β-trisilicon tetranitride, gold in an interstitial position (Au_{i}), charge -2, spin 1/2, about Cs symmetry, nucleus: Si with 4 N at 1.68 to 1.74 Å, 5.54 Å from the atom with the most spin by HSE06 (remark: this charge is never the stable one; the isotropic part lacks core polarization) => eigenvalue of A(²⁹Si) closest to zero -18.6 MHz, middle principal silicon-29 HFC value by magnitude -18.6 MHz, ²⁹Si HF tensor principal value Aii (largest in magnitude) -21.8 MHz
gas-phase protolysis CoCp(CO)2 + HI → CoI(CO)2 + CpH by ωB97X-D3(BJ) => change in entropy from reactants to products at 298 K and 1 bar 59.1 J/(mol K), reaction zero-point energy change ΔE_ZPE 2.6 kJ/mol
(0001)-oriented α-Al2O3 with its surface hydroxylated to 15.3 bridging OH per nm², C atom (bonded to 3 H and In; one of 3 alike) of intact adsorbed InMe3, surface coverage 0.73 nm⁻² by r²SCAN on r²SCAN+rVV10 geometries => ground-state q_Bader(C) -0.41 e, atoms-in-molecules (AIM) charge on C with the core vacancy present and its charge counted -1.22 e, gain in QTAIM electron population of the adsorbate due to the core hole (exaggerates the charge transfer) 0.09, range (max − min) of C 1s shifts over like atoms in the initial-state approximation 0.11 eV
free pair of neutral rubidium and gold atoms, lowest-lying state found, rV(r)/(Z_1Z_2) in atomic units by scalar-relativistic r²SCAN (remark: not checked against measurements) => screening function Φ(R = 0.35 Å) 0.0827, screening function Φ(R = 0.4 Å) 0.0652, screening function Φ(R = 0.45 Å) 0.0516, screening function Φ(R = 0.5 Å) 0.0407, screening function Φ(R = 0.6 Å) 0.0262, screening function Φ(R = 0.7 Å) 0.0178
fluorinated (-111) surface of monoclinic HfO2 with 18.3 fluorine atoms per square nanometer, one impact of a neutral 25 eV Ar atom, incident along the normal, aimed at a point 0.1 Å from the middle of the widest gap between the top atoms, on a line that passes 1.73 Å from F 1.0 Å above the top and 1.85 Å from F 0.3 Å above the top, slab at 0 K, at the moment of the greatest force on the projectile by r2SCAN (remark: not checked against measurements; one trajectory, not a mean) => potential energy relative to the slab at rest and the projectile at infinity 17.91 eV
a-InGaZnO4 obtained at a quenching rate of 270 K ps⁻¹, O atom (bonded to 3 In and 1 Ga; 2.87 Å from the defect) at interstitial H (charge -1; as a hydroxyl; nearest metals Ga at 2.2 Å, In at 2.6 Å, In at 2.6 Å, Zn at 2.9 Å and In at 3.4 Å) by r2SCAN (remark: such values missed their lab check; a learned potential made the glass; it may ionize in a larger cell; metals trap two of the electrons, and in HSE06 such forms are almost never as stable as charge +1) => ¹⁷O quadrupole coupling C_Q (eQV_zz/h) -2.08 MHz, quadrupolar asymmetry parameter ηQ 0.59
polar orthorhombic (Pca21) ZrO2 with Ba on 3.12% of the cation sites and compensating vacancies on 1.56% of the O sites, (111) film at -1% biaxial strain, one quasi-random Zr31BaO63 cell, uniform polarization reversal with oxygen crossing the cation planes, through Pbcm by HSE06 on r²SCAN+rVV10 geometries (remark: not checked against measurements) => polarization reversal barrier 148.2 meV per formula unit
OCH3-terminated α-cristobalite SiO2(101) (4.9 OCH3/nm²), reaction OMe* + BuSH → SBu* + MeOH (BuSH = butanethiol), supercell area of 1.63 nm² by optB88-vdW//r²SCAN+rVV10 (remark: not checked against measurements) => ΔE_rxn (separated reactants → adsorbed products) -0.18 eV, overall reaction energy, separated reactants to separated products 0.29 eV, product desorption energy 0.47 eV
gas-phase reaction Si(NHiPr)(OMe)3 → SiH(OMe)3 + HN=CMe2 by PBE0-D3(BJ) => imaginary frequency of the transition state (absolute value) 560 cm-1, C-H distance of the breaking bond at the TS 1.910 Å, Si-N distance of the breaking bond at the TS 1.874 Å, forming Si-H bond length in the transition state 1.636 Å
diamond cubic Si in Fd-3m, interstitial Re, net spin 1 μB at charge 0 and 2 μB at charge -1 by HISS (remark: the spin is unsure; this method missed its lab check) => (0/1−) level relative to the valence band maximum 1.36 eV, (0/1−) level's depth below the conduction band minimum 0.06 eV; vs expt.: Si (Fd-3m): defect level below the conduction band 0.07 eV (for Re, acceptor, interstitial, DLTS), defect level below the conduction band 0.07 eV (for Re, acceptor, probably interstitial)
Si30C10O55H30 model of organosilicate glass (SiCOH) with a methyl-to-silicon ratio of 1:3, reaction Si-O + HF → Si-F + H-O of one molecule with one Si-O bond, in the activated complex for reaction at Si in 4-fold O coordination, cleaving a typical 1.61 Å bond to O that links 2 Si at an angle of 132° by r²SCAN+rVV10 (remark: the glass is a bond-switching model; the highest of 2 saddles) => QTAIM charge of the attacked Si center 3.28 e, Bader charge q(O) of the leaving atom -1.56 e, Bader effective charge of the F atom originating from the molecule -0.80 e, QTAIM charge of the transferred H atom 0.69 e
InN (indium mononitride) in No. 186, substitutional Bi on the N site at the (10-10) IDB*, defect charge of 0 by r2SCAN => Bader charge of Bi at the site nearest the fault plane -0.76 e, dNN(Bi), site closest to fault plane 2.651 Å, Q_Bader(Bi), far from the fault -0.72 e, dNN(Bi) far from the fault 2.663 Å, relaxation volume at a bulk-like site far from the fault plane 28.0 Å3
the reaction NH2N* → NHN* + H* on Mo(321) by optB88-vdW//rev-vdW-DF2 (remark: not checked against measurements) => reaction energy relative to isolated adsorbed species, without coadsorbate interactions -0.59 eV
amorphous In2O3, O atom (neighbours In at 2.08 Å (which has 5 O), In at 2.14 Å (6 O), In at 2.18 Å (6 O), In at 2.41 Å (6 O)), no defects, quench #1, broadening = 1 eV, energy calibrated to expt. ZnO peak by r²SCAN with half a core hole (remark: such values missed their lab check; a learned potential made the glass) => O K-edge XANES onset energy at σ = 0.25 Mb 531.80 eV, O K-edge XAS centroid (528–548 eV) 537.79 eV, E_peak (O K-edge XAS, peak 1 of 2) 534.3 eV, energy position of oxygen K-edge XANES peak 2 of 2 539.0 eV
amorphous mixed oxide of indium, gallium and zinc in the atomic proportions 1:3:2, Ga atom (bonded to 4 O; 3.95 Å from the defect) at interstitial H (charge +1; as a hydroxyl; nearest metals Ga at 2.4 Å, Zn at 2.5 Å, Ga at 2.9 Å, In at 3.0 Å and In at 3.0 Å) by r2SCAN (remark: such values missed their lab check; a learned potential made the glass) => ⁷¹Ga quadrupole coupling constant (C_Q) 18.0 MHz, quadrupolar asymmetry parameter ηQ 0.74
subsurface oxygen occupying an interstitial position in Ta(110), O coverage of 1.6 atoms/nm², most favorable site 2.15 to 4.3 Å beneath the surface by r²SCAN+rVV10 on rescaled rev-vdW-DF2 geometries (remark: the same calculation in rev-vdW-DF2 missed its lab check on pure metals) => absorption energy (μ_O = E(H2O) − E(H2), gas-phase references, exothermic negative) -1.78 eV, energy referenced to oxygen adsorbed on the surface 1.20 eV
Sn-doped monoclinic HfO2 (P21/c) with 3.12% of cation sites doped and uncompensated O vacancies on 1.56% of O sites, 0 GPa, Hf31SnO63 quasirandom supercell, single configuration by r²SCAN+rVV10 (remark: not checked against measurements) => energy above the polar orthorhombic phase (Pca2_1) -32.1 meV per formula unit
AlN (aluminium nitride), ruthenium atom occupying an aluminum lattice site (Ru_{Al}), net magnetization 0 μB (q = +1), 1 μB (q = 0) by HISS (remark: such values missed their lab check) => PL FWHM (0 K, electron capture, initial charge +1) 0.59 eV, emission FWHM at 0 K for hole capture in charge state 0 0.57 eV
an O vacancy with added F near the interface of amorphous HfO2 on monolayer WSe2, 2.0 Å into the amorphous HfO2 from interface 1 by r²SCAN+rVV10 (remark: one site in one model; shallow levels aren't counted; includes a wider rearrangement of the stack) => stable charge state across the band gap of monolayer WSe2 1 e
amorphous mixed oxide of indium, gallium and zinc in the atomic proportions 1:3:6, Zn atom (bonded to 5 O; 3.68 Å from the defect) at an O vacancy holding one H (charge -1; as H on metal; the missing O was bonded to 1 In, 1 Ga and 2 Zn; nearest metals Ga at 1.9 Å, Zn at 2.0 Å, Zn at 2.3 Å, In at 2.9 Å and Zn at 3.5 Å) by r2SCAN (remark: such values missed their lab check; a learned potential made the glass; it may ionize in a larger cell; metals trap two of the electrons, and in HSE06 such forms are almost never as stable as charge +1; the sign means little, as η is near 1) => ⁶⁷Zn quadrupole coupling C_Q (eQV_zz/h) -7.0 MHz, quadrupolar asymmetry parameter ηQ 0.98
ordered Hf0.5Zr0.5O2 in No. 7, aluminum-aluminum pair (Al_{Hf}–Al_{Zr}), polar orthorhombic phase, Hf and Zr in alternate (001) planes, charge -2, atom: O with 1 Al at 1.88 Å, 1 Zr at 2.03 Å and 1 Hf at 2.15 Å, 1.9 Å from the defect by PBEsol ΔSCF on r²SCAN geometries (remark: such values missed their lab check) => O 1s core-level shift relative to the same site in the perfect crystal -1.00 eV, O 1s binding energy minus its site-averaged value in the defect-free lattice -0.78 eV
bare Rh(111) slab, O atom (in C6H5CoO; bonded to C, and to Rh of the surface) of the adsorbed product of the step CoCp(CO)2 → Co(C5H5)(CO)* + CO*, surface coverage 1.01 nm⁻² by RPBE ΔSCF on r²SCAN+rVV10 geometries (remark: not checked against measurements; the product may have lower forms) => core-level O 1s binding-energy shift (relative to O bonded to C in gaseous CoCp(CO)2, after adding the adsorbate-free surface's work function) -3.16 eV
MoF4(a) → MoF3(a) + F(a) on the Si-terminated (112) face of the tetragonal polymorph of MoSi2 by RPBE//rev-vdW-DF2 (remark: the saddle is mainly another motion than the bond's breaking) => Ea from the adsorbed reactant 0.24 eV
amorphous SiBCN with 8% H (modelled as Si28B24N54C8H10), reaction B-C + HF → B-F + H-C of one molecule with one B-C bond, at one 1.55 Å bond picked for a low transition state, with the attacked B bonded to 2 N and 1 C, and the leaving C to 3 B and 1 Si at angles of 93°, 99° and 105° to the bond, with the molecule beside it, before it reacts by r²SCAN+rVV10 (remark: the glass is a bond-switching model) => r(B_attacked–C_leaving) 1.55 Å, d(B–F) between the attacked atom and the F from the molecule 3.11 Å, interatomic distance between the reacting molecule's F and the migrating H 0.99 Å, interatomic distance between the departing C and the migrating H 3.07 Å
InP in F-43m, in shear on (110) along [001], other stresses relaxed by r2SCAN => volume strain εV under 1.4% applied shear strain 0.0 %, volume strain εV under 3.5% applied shear strain 0.0 %, volume strain εV under 7% applied shear strain -0.1 %, volume strain εV under 10.5% applied shear strain -0.1 %, volume strain εV under 14% applied shear strain -0.2 %, volume strain εV under 17.5% applied shear strain -0.3 %
amorphous WO3 with 4.1 OH/nm² (model of the native oxide on W), reaction aniline → C6H7N(H)* (in which the surface's O-H bond parts, with what it took from the surface in brackets), supercell area of 1.46 nm² by r²SCAN+rVV10 (remark: one patch of a glass that a learned potential made) => final-state (FS) bond length of the new N–H bond 1.06 Å
the gas-phase reaction Pt(acac)2 + HF → PtF(acac) + Hacac, acac: acetylacetonato by transition-state theory on CCSD(T)//PBE0-D3(BJ) (remark: not checked against measurements; the saddle lies below the separated products; a lower saddle may have been missed; the barrier from the reactants' complex may be much higher) => log10(k′/s⁻¹), with k′ the pseudo-first-order rate constant at 100 Pa co-reactant and 200 °C -12.3, log10(k′/s⁻¹), with k′ the pseudo-first-order rate constant at 100 Pa co-reactant and 300 °C -8.2, log10(k′/s⁻¹), with k′ the pseudo-first-order rate constant at 100 Pa co-reactant and 400 °C -5.6
surface reaction CH3N(CH2)CHCN(CH2)CH3* → CH3N(CH2)CCHN(CH2)CH2* + H* on the Ni-terminated δ-Ni2Si(100) surface (axes b < a < c) by harmonic transition-state theory on RPBE//rev-vdW-DF2 (remark: the barrier may be too low, as DFT didn't follow the whole path) => log10 of the forward rate coefficient in s⁻¹ at 200 °C 2.0, log10 of the forward rate coefficient in s⁻¹ at 300 °C 3.8, log10 of the forward rate coefficient in s⁻¹ at 400 °C 5.0, log10(k_rev/s⁻¹) at 300 °C, per site at unit coverages 7.1
unrelaxed (coherent) Si0.75Ge0.25(001)-(2×1) layer with the in-plane lattice of Si, −1.0% strain, H-terminated surface, reaction SiCl2(g) + H* → SiHCl2* (insertion in a surface bond) at a surface Si atom, surface supercell of 2.36 nm² by rev-vdW-DF2//r²SCAN+rVV10 (remark: not checked against measurements; one random arrangement of the alloy) => adsorption energy of the reactant before it reacts (negative values mean binding) -0.55 eV, E_rxn (product vs. separated reactants) -1.72 eV
gaseous AlMe(hfac), name: (hexafluoroacetylacetonato)(methyl)aluminium by binary-encounter-Bethe (BEB) theory on Hartree-Fock orbitals with an ωB97M-V threshold (remark: not checked against measurements) => Maxwellian-averaged ionization rate coefficient at an electron temperature of 2 eV 3.3e-16 m³/s, Maxwellian-averaged ionization rate coefficient at an electron temperature of 3 eV 2.2e-15 m³/s, Maxwellian-averaged ionization rate coefficient at an electron temperature of 5 eV 1.5e-14 m³/s, Maxwellian-averaged ionization rate coefficient at an electron temperature of 10 eV 9.5e-14 m³/s
[CeF5]²⁻(aq), trigonal bipyramidal, doublet by B3LYP-D4/C-PCM with no outer waters => largest harmonic vibrational wave number ν̃ 382 cm-1
the gas-phase dissociation C2F5CH2OH⁻ (in loosely held pieces) → CF3CF2CH2O + H⁻, parent molecule: 2,2,3,3,3-pentafluoro-1-propanol by ωB97M-V//ωB97X-D3(BJ) (remark: not checked against measurements) => energy of dissociation at 0 K 3.92 eV